Task: estimate the r²SCAN+rVV10 and r²SCAN result for tetragonal K5Te3 [I4/m].
Answer: hole Frohlich coupling 4.87, hole polaron binding 86 meV and mean longitudinal polar phonon 16 meV

Task: estimate the DFT (r2SCAN) result for NiPdSi2 [P21/m] (at 600 K).
Answer: cubic forces at classical thermal displacements percent of harmonic 26, four phonon percent of heat carrying phonons scattering 8 and tunnelling percent of conductivity 7